Computed values

With DFT (r2SCAN), we obtain for V$_{\mathrm{Sb}}^{0}$ in InBa$_{3}$Sb$_{2}$O$_{9}$ in P-3m1, #164 (45-atom simulation cell) a DOS within ~0.4 eV of E$_{F}$ of 0.557 states/eV per atom. With hybrid DFT (HSE06), we obtain for B substituting for C (site 2 of 2) in CsCaCO3F in P-62m (1 in 6) a calculated largest energy gap near the Fermi level of 5.494 eV, a calculated E$_{LUMO}$ − E$_{HOMO}$ of 0.725 eV, a net spin magnetic moment per cell of 1 μ_B and a largest atomic spin magnetic moment of 0.277 μ_B. With PET-OMAD-S (machine-learned potential), we obtain for Ag$_{3}$CaSr$_{2}$ in P-3m1, #164 a cell volume per atom of 27.0 Å^3/atom. Calculations on the (110) surface plane of YLaCa$_{2}$ in P4mm, #99 (d$_{slab}$ = 10.5 Å) with hybrid DFT (HSE06) yield a DOS within ~0.2 eV of E$_{F}$ of 1.053 states/eV per atom.